DFT results

Calculations on Mg_C–V_C in cubic diamond (C) (net magnetization 2 μB (q = -2), 1 μB (q = -3)) with r2SCAN (remark: an unsure charge correction; such values missed their lab check) yield a free-to-bound emission linewidth at 0 K (electron capture in charge state -2) of 0.11 eV and a PL band width W(0 K) for hole capture by the -3 state of 0.11 eV. Calculations on one vanadium atom on free-standing monolayer 1H-MoSe2 with a vacancy of one molybdenum and three of its selenium neighbours (cut from the upper face) with rev-vdW-DF2 on r2SCAN+rVV10 geometries (remark: the same calculation in r2SCAN+rVV10 missed its lab check) yield a binding energy at the most stable site, relative to the free atom (positive = bound) of 6.30 eV, an energy of the transition state for crossing the sheet, with the free atom as zero of -5.53 eV, an energy change from an adatom on the pristine sheet to the most stable site of -4.14 eV and a transition-state energy for passing through the sheet, relative to an adatom on the pristine sheet of -3.37 eV. Calculations on Sr-Hf co-doped h-BN-like GaN (8.33% Sr, 8.33% Hf of cation sites), constrained to be planar (zero pressure, one Ga40Sr4Hf4N48 SQS) with PBEsol (remark: not checked against measurements) yield a ΔE vs. wurtzite (B4) of 355.4 meV per formula unit. With ωB97M-V/C-PCM//B3LYP-D4, we obtain for Hf–O bond cleavage of the Hf(OH)3–OY(OH)2(H2O) cluster (a doped/mixed HfO2 model) by OH⁻ in water (explicit solvation by 3 extra waters, 1 molar etchant, hydrolytic mechanism) (remark: this method missed its lab check; the metal has fewer neighbors than in many solids, so may react far more easily than its film; the metal may hold too few waters; ωB97M-V's barriers on metals are below measured ones; forms with a further bridge, which can be much lower, were left out) an overall free-energy barrier ΔG‡ (25 °C, largest climb from the reactants or any earlier minimum) of 64.0 kJ mol⁻¹ and a log10 of the pseudo-first-order Eyring rate constant per bond in s⁻¹ at 25 °C and 1 mol/L etchant of 1.6. Calculations on polar orthorhombic (Pca21) HfO2 with Na on 6.25% of the cation sites and compensating vacancies on 4.69% of the O sites (stress-free, one quasi-random Hf30Na2O61 cell, uniform polarization reversal with oxygen crossing the cation planes, through Pbcm) with LDA (remark: not checked against measurements) yield a switching barrier E_b of 180.3 meV per formula unit, an end-point energy difference of the switching path (final minus initial) at fixed dopant arrangement of 17.0 meV per formula unit and a c-axis spontaneous polarization, half the polarization change on switching of 68.3 μC cm⁻². Calculations on a Ga atom (bonded to 4 O; to 5 O without the defect; 2.92 Å from the defect) at an O vacancy holding two H (charge +2; as one H on metal and a hydroxyl; the missing O was bonded to 1 In, 1 Ga and 1 Zn; nearest metals Ga at 2.0 Å, In at 2.2 Å, Zn at 2.2 Å, Ga at 3.2 Å and Ga at 3.8 Å) in amorphous In-Ga-Zn oxide (In:Ga:Zn = 1:4:1) with LAK on r2SCAN geometries (remark: such values missed their lab check; a learned potential made the glass) yield a ⁷¹Ga quadrupolar coupling constant C_Q of 33.9 MHz. Calculations on an In atom (bonded to 6 O; to 5 O without the defect; 3.93 Å from the defect) at an O vacancy (charge +2; the missing O was bonded to 3 In and 1 Ga; nearest metals In at 2.4 Å, In at 2.4 Å, Ga at 2.5 Å, In at 2.6 Å and Ga at 3.1 Å) in amorphous ternary oxide containing indium and gallium in a mole ratio of 1 to 1 with HSE06 on r2SCAN geometries (remark: such values missed their lab check, which had only other elements; a learned potential made the glass; includes a lasting rearrangement of the glass) yield a ¹¹⁵In quadrupolar coupling constant C_Q of -294 MHz. Calculations on an O atom (neighbours Ga at 1.89 Å (which has 3 O), Zn at 1.98 Å (4 O), In at 2.09 Å (5 O); 2.6 Å from the defect) at an O vacancy (charge 0; the missing O was bonded to 2 In and 1 Ga; nearest metals Ga at 1.6 Å, In at 1.7 Å, In at 2.2 Å, Zn at 3.8 Å and In at 3.9 Å) in amorphous 2:1:1 indium-gallium-zinc oxide (broadening width 1 eV, energies corrected to reproduce the experimental peak in ZnO) with LAK with a full core hole on r2SCAN geometries (remark: not checked against measurements; a learned potential made the glass) yield an O K-edge absorption cross section at the 1st of 4 peaks of 0.67 Mb, a σ_peak (O K-edge, 2nd of 4 peaks) of 0.80 Mb, an oxygen K-edge X-ray absorption cross section at peak 3 of 4 of 0.92 Mb and a photoabsorption cross-section σ at O K-edge peak 4 of 4 of 0.44 Mb. With r2SCAN-D4//ωB97X-D3(BJ), we obtain for the gas-phase abstraction Rh(EtCp)(CO)2 + O → Rh(cyclo[C(CH2CH2)CHCHCHCH])(CO)2 + OH (remark: the same calculation in ωB97M-V missed its lab check on activation energies; the saddle lies below the separated products) a ΔH‡(298 K) relative to separated reactants on the triplet surface of -72.7 kJ mol⁻¹. Calculations on an O atom (neighbours Ga at 1.82 Å (which has 4 O), In at 2.07 Å (5 O), In at 2.19 Å (6 O)) in amorphous 5:1:3 indium-gallium-zinc oxide (non-defective cell, melt-quench realization 5) with r2SCAN (remark: not checked against measurements; a learned potential made the glass) yield an O 1s XPS binding energy shift (initial-state approximation) referenced to the mean of all O sites in the defect-free film of 0.16 eV. With r2SCAN+rVV10 with HSE06 band edges, we obtain for the Fe_i defect in α-MoTe2 (remark: a lower state may be missing; such peaks were too low in GaN) a vertical emission energy for radiative hole capture by the 0 state of 0.60 eV. With optB86b-vdW on r2SCAN geometries, we obtain for vacancy-mediated migration of Cu in Ni3Si (space group Pm-3m) (replacing nickel, with a nickel-site vacancy as its partner) (remark: the same calculation in r2SCAN missed its lab check; an upper bound) an activation energy of diffusion at a fixed vacancy concentration of 0.91 eV. Calculations on Cl_O–V_O in monoclinic O2Zr (charge 0, spin 1/2, on the O site with 3 Zr at a mean 2.09 Å and the O site with 3 Zr at a mean 2.09 Å, about C1 symmetry, nucleus: O with 4 Zr at 2.11 to 2.29 Å, 2.11 Å from the atom with the most spin) with r2SCAN on HSE06 geometries yield a quadrupolar coupling constant χ of oxygen-17 of -0.36 MHz and a N↑ − N↓ in the atom's Voronoi cell of 0.072 electrons. With HSE06, we obtain for C_O–Ga_In in bixbyite In2O3 (charge +3, spin 1/2, on the In site with 6 O at a mean 2.19 Å, about C1 symmetry, nucleus: In with 5 O at 2.08 to 2.29 Å, 6.24 Å from the atom with the most spin) (remark: probably depends on the cell's size; the isotropic part lacks core polarization) a Fermi contact hyperfine parameter a of ¹¹⁵In of 251 MHz and an anisotropic ¹¹⁵In hyperfine interaction constant b (A∥ = a + 2b) of 1.72 MHz. Calculations on the Mo_Ba defect in tetragonal BaO3Ti (space group P4mm) with r2SCAN (remark: the perfect host is probably unstable at 0 K; the spin is unsure) yield a Mo local moment for q = +1 (PAW sphere) of 2.50 μ_B. Calculations on the reaction MoO2Br2* → MoO2Br* + Br* on Si-terminated Mo3Si(110) precovered with 7.4 CH3 per nm² (1.35 nm² cell) with harmonic transition-state theory on rev-vdW-DF2 (remark: this method missed its lab check on clean surfaces' barriers; the surface itself rearranges; the layer rearranges into a higher form than its reference, and a lower one may exist; the layer has a lower arrangement that the search missed; may be too fast, as any rise to the separated fragments isn't counted) yield a log10 of the forward rate coefficient in s⁻¹ at 200 °C of 5.7, a log10 of the forward rate coefficient in s⁻¹ at 300 °C of 6.9 and a log10 of the forward rate coefficient in s⁻¹ at 400 °C of 7.7. Calculations on an As dangling bond (backed by two Ga and one Al) with added OH near the interface of Al2O3 on As-terminated GaAs(001) (site in GaAs, distance to interface 2 = 1.0 Å, lower (001) face with As termination, next to Al2O3) with HISS (remark: one site in one model; the site was built around H, so may be tight; a lower structure may be missing; the passivant also bonds to other atoms; not checked against measurements) yield an OH dissociation energy to the free OH radical, Fermi level at the valence-band edge of GaAs of 2.33 eV, a binding energy relative to an isolated OH radical (positive if bound), E_F at the middle of the GaAs gap of 3.14 eV and an energy released on binding a free OH radical, E_F at the CBM of GaAs of 3.23 eV. With r2SCAN with semicore states, we obtain for a Ga atom (bonded to 5 O at 1.88 to 2.07 Å) in amorphous ternary oxide containing gallium and zinc in a mole ratio of 5 to 1 (non-defective cell, melt-quench realization 5) (remark: such values missed their lab check; a learned potential made the glass) a ⁷¹Ga quadrupolar coupling constant C_Q of 9.6 MHz. Calculations on the reaction NH3* → NH2* + H* on Si-terminated TaSi2(10-12) precovered with 7.9 N per nm² (1.53 nm² cell) with RPBE//rev-vdW-DF2 (remark: the barrier may be too high, as the path starts above the reactants' lowest state; the surface itself rearranges; the layer rearranges into a higher form than its reference, and a lower one may exist; the search may have missed a lower arrangement of the layer; may include a further rebuilding of the surface; any barrier to entering the layer is left out) yield a transition-state energy relative to the gas-phase reactant of 0.35 eV. Calculations on the band of the Si-F stretch of F bonded to Si (mixed with the antisymmetric Si-N stretch of NH bonded to two Si; motion of the slab's own bonds; 9 modes per cell) on β-Si3N4(0001) with 6.0 F and 6.0 NH per nm² (1.5 nm² surface cell) with PBEsol (remark: such values missed their lab check in r2SCAN+rVV10) yield an intensity-weighted mean harmonic frequency of 858 cm⁻¹. With r2SCAN+rVV10, we obtain for the etch step (*O)3SiCl + HF(g) + NH3(g) → (*O)2SiClF + *OH + NH3(g) (HF breaking the Si-O back bond, with NH3 as the proton's relay) on (101)-oriented SiO2 in the alpha-cristobalite phase with 4.9 surface Cl atoms per nm² (cell area 1.63 nm²) (remark: this method missed its lab check on barriers; a better way to the gas may need less) a ΔE_overall (maximum of later-state minus earlier-state energy, incl. desorption) of 1.15 eV. Calculations on a Ga atom (bonded to 4 O; 3.76 Å from the defect) at an O vacancy (charge 0; the missing O was bonded to 1 In and 2 Ga; nearest metals Ga at 1.5 Å, Ga at 1.7 Å, In at 2.7 Å, Ga at 3.3 Å and Zn at 3.6 Å) in amorphous 3:2:1 indium-gallium-zinc oxide with r2SCAN (remark: not checked against measurements; a learned potential made the glass; with the core hole its sign may differ) yield a Ga 1s XPS binding energy shift (initial-state approximation) referenced to the mean of all Ga sites in the defect-free film of -0.17 eV and a Ga 1s binding energy shift in the initial-state approximation, relative to the same atom without the defect of -0.09 eV. With HISS, we obtain for OH added to a Si dangling bond backed by two N and one O, near the interface between Si2N2O and the (001) face of Si (in the amorphous Si2N2O, 3.4 Å away from interface 2) (remark: one site in one model; shallow levels aren't counted; a lower structure may be missing; the passivant also bonds to other atoms) a Fermi-level-independent charge state within the band gap of Si of 0.00 e. With HISS, we obtain for Mg on Si's site next to P on C's site in 4H-SiC (space group P63mc) (on the quasi-cubic site of C and the quasi-cubic site of Si, net spin 2 μB at charge +1 and 1 μB at charge 0) (remark: the spin is unsure; such values missed their lab check) a lattice relaxation energy in charge state +1, starting from the relaxed structure of charge state 0 of 0.46 eV, a mean number of phonons emitted (Huang–Rhys factor) on relaxing in charge state +1 from the charge 0 geometry of 7.3, an effective vibrational energy ħΩ of the charge +1 state along the +1/0 configuration coordinate of 56 meV, a lattice relaxation energy in charge state 0, starting from the relaxed structure of charge state +1 of 0.49 eV, a mean number of phonons emitted (Huang–Rhys factor) on relaxing in charge state 0 from the charge +1 geometry of 7.4 and an effective vibrational energy ħΩ of the charge 0 state along the +1/0 configuration coordinate of 60 meV. Calculations on a missing As atom with added F near the Al2O3-on-As-terminated-In0.5Ga0.5As(001) interface (1.1 Å into the In0.5Ga0.5As from its upper (001) interface with Al2O3, arsenic-terminated (interface 1)) with r2SCAN (remark: one site in one model; a metastable level in HSE06; the same calculation in HSE06 missed its lab check) yield an energy of the +1/0 transition level relative to the valence-band edge of In0.5Ga0.5As of 0.12 eV. Calculations on a near-interface Ge dangling bond with three O back-bonds at GeO2/Ge(001) (3.7 Å into the amorphous GeO2 from interface 2, total charge 0, reaction: Ge• + H2O → Ge-OH + H) with r2SCAN (remark: one path at one site in one model; the released atom ends up bonded, not free; not checked against measurements) yield an E_TS relative to neutral DB + H2O(g) of 1.29 eV and a relative energy of the final state (zero: separated neutral dangling bond and H2O gas molecule) of -0.28 eV. Calculations on HF-mediated Sc–O bond scission in the Sc2O3 model cluster ScF2(H2O)-OSc(OH)2(H2O) in water (3 additional explicit water molecules, 1 M etchant, pathway in which the metal first binds the incoming group) with ωB97M-V/SMD//B3LYP-D4 (remark: this method missed its lab check; includes the metal's uptake of water; the metal may hold too few waters; forms with a further bridge, which can be much lower, were left out) yield a ΔG of the reactant complex vs. separated reactants (25 °C) of -99.2 kJ mol⁻¹, a G_rel of the 1st TS (forming Sc–F bond, 25 °C, zero at separated reactants) of -82.1 kJ mol⁻¹, a ΔG of TS2 vs. separated reactants (Sc–O cleavage, 25 °C) of -90.6 kJ mol⁻¹ and a Gibbs free energy of the product complex relative to the separated reactants at 25 °C of -109.3 kJ mol⁻¹. Calculations on the reaction [Ce(H2O)8]³⁺ + C6H5O3⁻ ⇌ [Ce(C6H5O3)(H2O)6]²⁺ + 2 H2O in aqueous solution (ligand, in any protonation state: maltolate) with ωB97M-V/C-PCM//B3LYP-D4 with no outer waters (remark: the same calculation in ωB97M-V/SMD missed its lab check) yield a log10 of the complex formation constant at 25 °C of 24.2. Calculations on O_N–O_N in 2H-AlN (charge -1, spin 1/2, about C1 symmetry, nucleus: N with 4 Al at 1.87 to 1.93 Å, 1.93 Å from the atom with the most spin) with r2SCAN on HSE06 geometries (remark: this charge is never the stable one) yield a ¹⁴N NQCC of 0.22 MHz and a N↑ − N↓ in the atom's Voronoi cell of 0.050 electrons. Calculations on the oxo-transfer reaction RhCl(PF3)2 + N2O → RhOCl(PF3)2 + N2 in the gas phase with ωB97M-V//ωB97X-D3(BJ) (remark: this method missed its lab check on transition metals' reaction enthalpies; a species has a lower, rearranged form) yield a reaction enthalpy ΔH_r (298 K) of -71.0 kJ mol⁻¹, a Gibbs free energy of reaction at 100 °C and 1 bar of -75.9 kJ mol⁻¹, a Gibbs free energy of reaction at 200 °C and 1 bar of -77.1 kJ mol⁻¹, a Gibbs free energy of reaction at 300 °C and 1 bar of -78.5 kJ mol⁻¹ and a Gibbs free energy of reaction at 400 °C and 1 bar of -79.9 kJ mol⁻¹. Calculations on interstitial H in cubic BAs (space group F-43m) (charge 0, C3v symmetry, local vibrational mode: the highest of 4, mainly a stretch of B-H) with r2SCAN (remark: rough, as the stretch pulls hard on its neighbours) yield a harmonic frequency ω of 2355 cm⁻¹, a harmonic wavenumber for a supercell of 64 lattice sites with single-k-point sampling of 2334 cm⁻¹, an ω_harm (defect H → D) of 1706 cm⁻¹ and a harmonic frequency with ¹⁰B replacing one ¹¹B atom 1.21 Å from the defect's H of 2360 cm⁻¹. With DD-PBE0 on HSE06 geometries, we obtain for Ti on Ga's site next to Zn on Ga's site in beta-Ga2O3 (space group C2/m) (charge +1, spin 1/2, on the Ga site with 4 O at a mean 1.84 Å and the Ga site with 6 O at a mean 2.00 Å, about C1 symmetry, nucleus: O with 2 Ga at 1.91 to 2.04 Å and 1 Zn at 1.99 Å, with the most spin) a ¹⁷O isotropic hyperfine coupling constant of -69.4 MHz, a ¹⁷O anisotropic HFCC A_aniso (A∥ = A_iso + 2A_aniso) of -115 MHz, a quadrupolar coupling constant χ of oxygen-17 of -10.2 MHz and a N↑ − N↓ in the atom's Voronoi cell of 0.741 electrons.